Simulation summary

orthorhombic AuAl (space group Pnma) was studied in MS0 (remark: doubtful: the cell's symmetry or starting geometry may have kept it from a lower structure), where its near-Fermi-level density of states (DOS, window half-width ≈ 0.4 eV) equals 0.229 states/eV per atom.
Within r²SCAN, Sb substituting for Ge in Ni2Ge (space group P63/mmc) (1 in 12) is found to have a near-Fermi-level density of states (DOS, window half-width ≈ 0.4 eV) of 0.558 states/eV per atom.
rutile vanadium dioxide was studied in r2SCAN-L, where its near-Fermi-level density of states (DOS, window half-width ≈ 0.4 eV) equals 0.506 states/eV per atom, its degree of spin polarisation around EF equals 96.93 % and its max. atomic spin moment ms equals 1.078 μB.
Within DFT-LDA, A15 Nb₃Pt (space group Pm-3n) is found to have a near-Fermi-level density of states (DOS, window half-width ≈ 0.4 eV) of 1.118 states/eV per atom.
tetragonal BaMg₂InGa (space group I4mm) was studied in GGA-PBEsol, where its near-Fermi-level density of states (DOS, window half-width ≈ 0.4 eV) equals 0.525 states/eV per atom.
Germanium-site silicon (next to 4 Ge and 4 Sn) in monoclinic ordered Sn₀.₆Ge₀.₄ (space group Cm) (dopant: Si, 25%) was studied in HSE, where its near-Fermi-level density of states (DOS, window half-width ≈ 0.4 eV) equals 0.374 states/eV per atom.
Within r2SCAN+rVV10, a neutral nickel-on-aluminum antisite (13-fold site) in tetragonal NiAl₄ (space group I4/mmm) (45-atom simulation cell) is found to have a near-Fermi-level density of states (DOS, window half-width ≈ 0.4 eV) of 0.373 states/eV per atom.
Within mTASK, monoclinic Sb₃Te₂Se₂ (space group C2/m) is found to have a near-Fermi-level density of states (DOS, window half-width ≈ 0.4 eV) of 0.333 states/eV per atom.
Sc4SbTeS3 (space group Cm) was studied in r²SCAN, where its near-Fermi-level density of states (DOS, window half-width ≈ 0.4 eV) equals 0.322 states/eV per atom and its alloy formation enthalpy from the C2/m parent compounds Sc₄SbTe₄ and Sc₄SbS₄ equals 12.00 meV atom⁻¹.
Within optB88-vdW, rhombohedral SrNi₁₂B₆ (space group R-3m) is found to have a near-Fermi-level density of states (DOS, window half-width ≈ 0.4 eV) of 0.505 states/eV per atom.
monoclinic LaMoCuAl₅ (space group C2) was studied in GGA-PBEsol, where its near-Fermi-level density of states (DOS, window half-width ≈ 0.4 eV) equals 0.515 states/eV per atom.
Hf3ZrRh2 (space group P4mm) was studied in rMS-RPBEl, where its near-Fermi-level density of states (DOS, window half-width ≈ 0.4 eV) equals 0.775 states/eV per atom.
orthorhombic W₃B (space group Cmcm) was studied in r²SCAN, where its near-Fermi-level density of states (DOS, window half-width ≈ 0.4 eV) equals 0.496 states/eV per atom.
Within SCAN+rVV10, palladium-site cobalt in tetragonal SrMgPdSi₂ (space group I-4m2) (1/5 substitution) is found to have a near-Fermi-level density of states (DOS, window half-width ≈ 0.4 eV) of 0.350 states/eV per atom, a degree of spin polarisation around EF of -10.53 %, a total spin magnetic moment of the cell of 1.577 μB and a max. atomic spin moment ms of 1.589 μB.
Within HSE06+D3(BJ), Pt2PdTeSe5 (space group Cm) is found to have a near-Fermi-level density of states (DOS, window half-width ≈ 0.4 eV) of 0.208 states/eV per atom and an alloy formation enthalpy from the P-31m parent compounds Pt₂PdTe₆ and Pt₂PdSe₆ of 9.185 meV atom⁻¹.
A neutral beryllium vacancy (10-fold site) in tetragonal Be₁₂Nb (space group I4/mmm) (52-atom simulation cell) was studied in GGA-PBEsol, where its near-Fermi-level density of states (DOS, window half-width ≈ 0.4 eV) equals 0.215 states/eV per atom.
Within r2SCAN+D3(BJ), scandium-site magnesium (site 2 of 3) in tetragonal LaSc₃Zn₄ (space group P4/mmm) (1/12 substitution) is found to have a near-Fermi-level density of states (DOS, window half-width ≈ 0.4 eV) of 0.782 states/eV per atom.
A neutral interstitial oxygen atom in trigonal platinum dibismuthide (space group P-3m1) (27-atom simulation cell) was studied in TM, where its near-Fermi-level density of states (DOS, window half-width ≈ 0.4 eV) equals 0.504 states/eV per atom.
Within DFT-LDA, trigonal Zr₂N (space group P-3m1) is found to have a near-Fermi-level density of states (DOS, window half-width ≈ 0.4 eV) of 0.819 states/eV per atom.
Within r²SCAN, a neutral Ir vacancy in V7Ir (space group I4/mmm) (32-atom cell) is found to have a near-Fermi-level density of states (DOS, window half-width ≈ 0.4 eV) of 1.104 states/eV per atom.
tetragonal Y₃Cu (space group P4/mmm) was studied in r²SCAN, where its near-Fermi-level density of states (DOS, window half-width ≈ 0.4 eV) equals 1.258 states/eV per atom.
Sulfur-site phosphorus (site 1 of 2) in orthorhombic ordered ScSe₀.₂₅S₀.₇₅ (space group Cmmm) (1/12 substitution) was studied in r2SCAN+SOC, where its near-Fermi-level density of states (DOS, window half-width ≈ 0.4 eV) equals 0.474 states/eV per atom.
Within BEEF-vdW, monoclinic TiSn₃S₄Te₄ (space group C2/m) is found to have a near-Fermi-level density of states (DOS, window half-width ≈ 0.4 eV) of 0.384 states/eV per atom.
Ba substituting for Sr (8-fold site) in Sr6Zn5Al (space group Cmmm) (8.33% Ba) was studied in HSE, where its near-Fermi-level density of states (DOS, window half-width ≈ 0.4 eV) equals 0.612 states/eV per atom.